Cu$_{2}$Ti$_{3}$O$_{7}$ [No. 14] by DFT-r2SCAN -> bulk modulus 130 GPa
Sc$_{7}$Ga(AsO$_{4}$)$_{8}$ [No. 12] by DFT-r2SCAN -> bulk modulus 89 GPa
ZnInGeAs$_{3}$ [No. 8] by r2SCAN+rVV10 -> bulk modulus 67 GPa
Hf$_{8}$CN$_{4}$ [No. 166] by DFT-r2SCAN -> bulk modulus 205 GPa